When VCrMoMn3 (I4/mmm) is calculated with r2SCAN (remark: doubtful: the cells may be in different spin or electronic states, so their differences needn't come from the stated change), the calculated density is 6.937 g cm⁻³, the average nearest-neighbor distance is 2.638 Å, the a is 4.262 Å, the cell length c is 19.17 Å, the average distance from Cr to its 8 nearest neighbors is 2.704 Å and the average distance from Mo to its 8 nearest neighbors is 2.704 Å.
We ran HSE06 on Cs2AlGaC4O12 (P-1) and found that its calculated density is 3.703 g cm⁻³, its average nearest-neighbor distance is 1.521 Å, its a is 4.765 Å, its length of lattice vector b is 7.392 Å, its cell length c is 8.262 Å and its average distance from Al to its 6 nearest neighbors is 1.904 Å.
When SrIn (C2/m) is calculated with r2SCAN, the calculated density is 4.594 g cm⁻³, the average nearest-neighbor distance is 3.193 Å and the average distance from In to its 3 nearest neighbors is 3.104 Å.
When Zn2Cd3HgS4Se2 (P1) is calculated with HSE06, the calculated density is 5.347 g cm⁻³, the average nearest-neighbor distance is 2.456 Å, the a is 7.109 Å, the length of lattice vector b is 7.129 Å, the cell length c is 7.149 Å and the average distance from Hg to its 4 nearest neighbors is 2.614 Å.
When LiAg3Cd2Ge2Se6Te2 (P1) is calculated with HSE06, the calculated density is 5.389 g cm⁻³, the average nearest-neighbor distance is 2.503 Å, the a is 7.439 Å, the length of lattice vector b is 7.534 Å, the cell length c is 8.390 Å and the average distance from Li to its 4 nearest neighbors is 2.603 Å.
When SrNiSnSi (Pm) is calculated with PBEsol, the calculated density is 5.857 g cm⁻³, the average nearest-neighbor distance is 2.612 Å, the average distance from Si to its 3 nearest neighbors is 2.493 Å and the average distance from Sn to its 3 nearest neighbors is 2.556 Å.
We ran r2SCAN on Li2CdCoN2 (Cm) (remark: doubtful: a missing or small moment may come from starting with too little spin, or none) and found that its calculated density is 5.251 g cm⁻³, its average nearest-neighbor distance is 2.003 Å and its average distance from Cd to its 10 nearest neighbors is 2.787 Å.
We ran PBEsol on In10N2As3PSb4 (Pm) and found that its calculated density is 5.775 g cm⁻³, its average nearest-neighbor distance is 2.530 Å, its a is 7.353 Å, its length of lattice vector b is 4.248 Å, its cell length c is 17.83 Å and its angle between the a and c axes of the conventional cell is 97.86 deg.
When Co4NiAl3 (Cmmm) is calculated with PBEsol, the calculated density is 7.082 g cm⁻³, the average nearest-neighbor distance is 2.409 Å, the a is 5.614 Å, the length of lattice vector b is 7.923 Å, the cell length c is 3.958 Å and the average distance from Co to its 8 nearest neighbors is 2.427 Å.
We ran r²SCAN+D3(BJ) on Nb2PdS6 (C2/m) and found that its calculated density is 4.640 g cm⁻³, its average nearest-neighbor distance is 2.399 Å, its a is 11.80 Å, its length of lattice vector b is 3.276 Å, its cell length c is 9.941 Å and its angle between the a and c axes of the conventional cell is 115.5 deg.
When VFe2Pt6 (Fmmm) is calculated with r2SCAN (remark: doubtful), the calculated density is 17.03 g cm⁻³, the average nearest-neighbor distance is 2.639 Å, the a is 3.880 Å, the length of lattice vector b is 11.48 Å, the cell length c is 11.67 Å and the average distance from Pt to its 12 nearest neighbors is 2.762 Å.
When LiAg3Pb4Te4F4 (I-42m) is calculated with HSE06, the calculated density is 8.023 g cm⁻³, the average nearest-neighbor distance is 2.707 Å, the a is 6.056 Å, the cell length c is 19.71 Å, the average distance from Ag to its 8 nearest neighbors is 2.956 Å and the average distance from Li to its 8 nearest neighbors is 2.931 Å.
When Ba2SrAg12 (Fmmm) is calculated with PBEsol, the calculated density is 7.869 g cm⁻³, the average nearest-neighbor distance is 2.844 Å, the a is 6.326 Å, the length of lattice vector b is 11.68 Å, the cell length c is 18.93 Å and the average distance from Sr to its 16 nearest neighbors is 3.534 Å.
When Ge4P5N3 (R3) is calculated with r2SCAN, the calculated density is 4.804 g cm⁻³, the average nearest-neighbor distance is 1.935 Å, the a is 7.854 Å and the cell length c is 9.461 Å.
We ran r2SCAN on TaV3Mo2Os2 (Pn-3m) and found that its calculated density is 12.93 g cm⁻³, its average nearest-neighbor distance is 2.664 Å, its a is 6.151 Å, its average distance from Ta to its 8 nearest neighbors is 2.664 Å and its average distance from V to its 8 nearest neighbors is 2.664 Å.
We ran r2SCAN on InGa3Al2As2Sb4 (P1) and found that its calculated density is 5.045 g cm⁻³, its average nearest-neighbor distance is 2.544 Å, its a is 7.414 Å, its length of lattice vector b is 7.418 Å, its cell length c is 7.424 Å and its average distance from Ga to its 4 nearest neighbors is 2.601 Å.